Simulation summary

Crystal; Space group; Method; Bulk modulus [GPa]
Rh₂IrAl₃; P4/mmm, No. 123; r2SCAN; 227